crystal; space group; case; method; electron work function [eV]
(01-12) ZnRu4Ti3 surface; R-3m; outermost layer a half-occupied layer of Ru, subsurface 2 Ti; r²SCAN; 3.9
(001) Cu3AsSe3S surface; Cm; outermost layer CuAs, subsurface SeS; r²SCAN; 4.7
(100) monoclinic Bi2Rh surface; -; outermost layer Bi, subsurface Rh; r²SCAN; 4.4
(110) L21 MnCo2Sb surface; -; outermost layer MnCo2Sb, subsurface MnCo2Sb; r²SCAN; 4.4
(0001) IrBiSr2O6 surface; R-3; outermost layer a half-occupied layer of Bi, subsurface Sr; r²SCAN; 3.3
(001) Zn10LaSr surface; Pmmm; outermost layer a half-occupied layer of SrZn, subsurface Zn; r²SCAN; 2.6
Zr3Ga2; P4/mbm; (100) surface, ending in Ga over Zr; r²SCAN; 4.3
(0001) Sn6Mn6Tb surface; P6/mmm; outermost layer Sn, subsurface 3 Mn; r²SCAN; 4.5
Ba7Ga4Sb9; Pmmn; (100) surface, ending in Ba3Ga2Sb5 over Ga; r2SCAN+rVV10; 3.9
(0001) Cu6LaCa2 surface; P6/mmm; outermost layer a half-occupied layer of Ca2La, subsurface 6 Cu; r²SCAN; 2.6
(110) Cu3PSe4 surface; I-42m; outermost layer Se, subsurface 2 Cu; r²SCAN; 5.5
(101) Rh5Sc4Ca surface; P4/mmm; outermost layer ScRh, subsurface ScRh and CaRh; r²SCAN; 3.3
GaGeSb; P-3m1; (10-10) surface, ending in half a plane of Ga over GeSb; r2SCAN+rVV10; 4.5
(101) Ti2La3O7 surface; I4/mmm; outermost layer La, subsurface O, La and O; r²SCAN; 2.6
(001) Au4AgMg surface; C2/m; outermost layer MgAu2, subsurface AgAu2; r²SCAN; 4.5
(001) Ir2MnCr surface; P4/mmm; outermost layer CrMn, subsurface 2 Ir; r²SCAN; 4.3